Simulation summary

[r2SCAN+rVV10//rev-vdW-DF2] Rh(CH2CHCHCH2)Cp adsorbed on Rh(111) precovered with 1.9 (Cp) per nm², lateral cell area: 1.57 nm² (remark: the same calculation in rev-vdW-DF2 missed its lab check on clean surfaces; the slab's lower magnetic state isn't used): formation energy (against Rh(CH2CHCHCH2)Cp(g)) = -2.05 eV, ΔE_ads relative to the clean surface (positive = weaker adsorption) = 1.24 eV